DFT results

- [Zr(C<sub>2</sub>H<sub>4</sub>NO<sub>2</sub>)(C<sub>2</sub>H<sub>5</sub>NO<sub>2</sub>)(OH)(H<sub>2</sub>O)<sub>3</sub>]²⁺(aq), pentagonal bipyramidal, singlet, ligand bound by 1 amine N and 2 carboxyl O, protonated at amine N; ligand, in any protonation state: glycinate: ωB97M-V/SMD//B3LYP-D4 with no outer waters IAO charge on Zr 1.76 e, IAO charge on the C<sub>2</sub>H<sub>4</sub>NO<sub>2</sub> ligand -0.36 e, IAO charge on the C<sub>2</sub>H<sub>5</sub>NO<sub>2</sub> ligand 0.39 e, average IAO charge per water ligand 0.18 e, OH ligand charge (IAO) -0.33 e, most positive H atomic charge (IAO) 0.447 e